Computed values

Q: What does r2SCAN give for Si_Pd–V_Pd defect complex in Pd$_{2}$Si (dipalladium silicide) [P$\bar{6}$2m] (remark: this method missed its lab check on diffusion in compounds; its lowest form is 2 × Pd vacancy plus Si interstitial; a lower path may exist; may not be converged with the cell's size; may depend on the cell's size; the crystal distorts easily, so it may depend on the cell)?
A: The c-axis diffusion activation energy Q, E$_{f}$ + E$_{m}$, stoichiometric composition at 300 °C is 3.73 eV.

Task: estimate the RPBE result for the Si vacancy on Si-terminated fluorite NiSi2(111) (unreconstructed surface, lowest-energy termination) (remark: the same calculation in r2SCAN missed its lab check on pure metals' adatoms; which defect holds an off-stoichiometry is unsure; this ideal face wouldn't be stable in equilibrium).
Answer: activation energy for diffusion (formation + migration), stoichiometric crystal at 300 °C 1.62 eV

Q: What does PBEsol give for Si_Hf–V_Hf defect complex in HfSi (hafnium monosilicide) [Pnma] (remark: the same calculation in r2SCAN missed its lab check on diffusion in compounds; a lower path may exist)?
A: The c-axis diffusion activation energy Q, E$_{f}$ + E$_{m}$, stoichiometric composition at 300 °C is 8.38 eV.

Task: estimate the RPBE result for the Si vacancy on Si-terminated MnP-type IrSi(011) (ideal cut, lowest-energy termination) (remark: the same calculation in r2SCAN missed its lab check on pure metals' adatoms; the perfect crystal would probably distort at 0 K; a lower path may exist; the crystal distorts easily, so it may depend on the cell; may not be converged with the cell's size).
Answer: E$_{f}$ + E$_{m}$, diffusion ∥ [100], stoichiometric, 300 °C 3.35 eV

Task: estimate the RPBE result for the V$_{Si}$ defect in TiSi$_{2}$ (titanium disilicide) [Cmcm] (remark: the same calculation in r2SCAN missed its lab check on diffusion in compounds).
Answer: c-axis diffusion activation energy Q, E$_{f}$ + E$_{m}$, stoichiometric composition at 300 °C 1.07 eV